With r2SCAN, we obtain for C in the asymmetric (8 9̄ 1 5)/(4 3̄ 1̄ 1̄5) boundary of a 86°-misoriented hcp Ru bicrystal (minimum-energy arrangement found, solute density 3.86 atoms nm⁻²) (remark: not checked against measurements; the solute changed the boundary's structure) a segregation energy from its most stable site in bulk Ru (negative if bound) (mean per solute atom) of -1.62 eV.